r²SCAN predicts that NaY4BiTe4 in #166 has a magnetic moment per atom of 0.00 μ_B/atom. r²SCAN, at 0 K, by one route predicts that Pb4Ti3GeO12 in #107 has a spontaneous polarisation of 119.4 μC cm⁻². optB86b-vdW gives HfSBr in #160 a formation energy from the elements of -1.38 eV atom⁻¹. PBEsol gives Hf5Si3B in #193 a bulk elastic modulus of 159 GPa.